Fe5Pd6Cu (Immm) was studied in r²SCAN with spin–orbit coupling, where its anisotropy constant K equals 0.053 MJ/m³, its magnetic anisotropy ΔE equals 0.011 meV per magnetic atom, its anisotropy field Ba equals 0.10 T, its dimensionless magnetic hardness (κ) equals 0.20 and its BH_max limit equals 97 kJ/m³.
MgMnRh4Ga2 (P4/mmm) was studied in r²SCAN with spin–orbit coupling, where its anisotropy constant K equals 0.40 MJ/m³ and its magnetic anisotropy ΔE equals 0.28 meV per magnetic atom.
Within r²SCAN with spin–orbit coupling, ZrFeGa (Imma) is found to have an anisotropy constant K of 0.085 MJ/m³, a magnetic anisotropy ΔE of 0.025 meV per magnetic atom, an anisotropy field Ba of 0.61 T, a dimensionless magnetic hardness (κ) of 0.93 and a BH_max limit of 25 kJ/m³.
RaSrMn2O6 (P63/mmc) was studied in r²SCAN with spin–orbit coupling, where its anisotropy constant K equals 0.051 MJ/m³ and its magnetic anisotropy ΔE equals 0.020 meV per magnetic atom.
Within r²SCAN with spin–orbit coupling, LiFeI4 (P-42c) is found to have an anisotropy constant K of 0.11 MJ/m³ and a magnetic anisotropy ΔE of 0.16 meV per magnetic atom.
Within r²SCAN with spin–orbit coupling, ZnFeRhO4 (Imma) is found to have an anisotropy constant K of 0.15 MJ/m³ and a magnetic anisotropy ΔE of 0.071 meV per magnetic atom.
Sc2Mn2Co15 (R-3m) was studied in r²SCAN with spin–orbit coupling, where its anisotropy constant K equals 0.68 MJ/m³, its magnetic anisotropy ΔE equals 0.058 meV per magnetic atom, its anisotropy field Ba equals 1.1 T, its dimensionless magnetic hardness (κ) equals 0.59 and its BH_max limit equals 480 kJ/m³.
Within r²SCAN with spin–orbit coupling, ScCoPdSn (F-43m) is found to have an anisotropy constant K of 0.028 MJ/m³ and a magnetic anisotropy ΔE of 0.012 meV per magnetic atom.
Within r²SCAN with spin–orbit coupling, Fe6Ni5Pd (Cmmm) is found to have an anisotropy constant K of 0.23 MJ/m³, a magnetic anisotropy ΔE of 0.018 meV per magnetic atom, an anisotropy field Ba of 0.33 T, a dimensionless magnetic hardness (κ) of 0.30 and a BH_max limit of 382 kJ/m³.
Fe5Co4Ge (C2/m) was studied in r²SCAN with spin–orbit coupling, where its anisotropy constant K equals 0.060 MJ/m³, its magnetic anisotropy ΔE equals 0.0048 meV per magnetic atom, its anisotropy field Ba equals 0.072 T, its dimensionless magnetic hardness (κ) equals 0.13 and its BH_max limit equals 116 kJ/m³.
Within r²SCAN with spin–orbit coupling, V4Mn3Ni (Pmmm) is found to have an anisotropy constant K of 0.35 MJ/m³ and a magnetic anisotropy ΔE of 0.032 meV per magnetic atom.
Within r²SCAN with spin–orbit coupling, Sn2VF6 (P-3m1) is found to have an anisotropy constant K of -0.030 MJ/m³ and a magnetic anisotropy ΔE of -0.026 meV per magnetic atom.